DFT results

| compound | case | theory | remark | out-of-plane electric field in the film (negative when opposite to the polarization) [MV/cm] |
|---|---|---|---|---|
| ferroelectric Pca2_1 ZrO<sub>2</sub>(001) film sandwiched between Ag(111) electrodes under short-circuit conditions | 8 cation layers thick, fcc Ag strained to match the film, abrupt interfaces, single domain, polarization referenced to cubic fluorite | RPBE on r2SCAN+rVV10 geometries | not checked against measurements; the electrode is strained by up to 5.3% | -0.2 |